Within TASK on r2SCAN+rVV10 geometries, O-substituted 2H-MoSe2 (P63/mmc, 6.25% of the Se sublattice, 2.0×10²¹ dopants/cm³) (bulk layered crystal, periodic array of neutral dopants, at the undoped r2SCAN+rVV10 lattice, no spin-orbit coupling) (remark: not checked against measurements) is found to have a band velocity relative to the undoped band's (corrected for the array's band folding, conduction band, at the level that one electron per dopant would reach) of 0.73, a spectral weight kept by the unfolded band (conduction band, at the level that one electron per dopant would reach) of 81 %, a share of the band on O (conduction band, at the level that one electron per dopant would reach) of 1.6 % and a share of the band on the replaced atom before doping (conduction band, at the level that one electron per dopant would reach) of 1.1 %.